Simulation summary

Within r2SCAN+rVV10, one cesium atom on an unsupported 1H-MoSe2 monolayer with two neighbouring columns of selenium removed (at its final position after adsorption) is found to have an electrons lost by Cs according to Bader charge analysis of 0.87 e, a Cs magnetic moment (Hirshfeld) of 0.00 μ_B, a total spin moment of the cell of 1 μ_B, a minimum Cs–Se distance of 3.46 Å and a minimum Cs–Mo distance of 4.17 Å.